{"formula": "cubic Sc₁₂Ni₆P", "sg": "Im3̄, No. 204", "xc": "r2SCAN meta-GGA", "avg. Bader vol. (Sc) [Å3]": 13.9, "avg. Bader vol. (Ni) [Å3]": 23.9, "avg. Bader vol. (P) [Å3]": 34.2}
{"formula": "monoclinic LiSrCuO₂", "sg": "P2/c, No. 13", "xc": "r2SCAN meta-GGA", "cell volume per atom [A^3/atom]": 13.3}
{"formula": "orthorhombic LaNiPd", "sg": "Immm, No. 71", "xc": "r2SCAN meta-GGA", "calculated E_gap [eV]": 0.00}
{"formula": "monoclinic CuAs₂O₆", "sg": "C2/m, No. 12", "xc": "r2SCAN meta-GGA", "C44 [GPa]": 12.1, "C55 [GPa]": 53.4, "C66 [GPa]": 101, "C15 [GPa]": 24.0, "C25 [GPa]": 8.7, "C35 [GPa]": 43.5}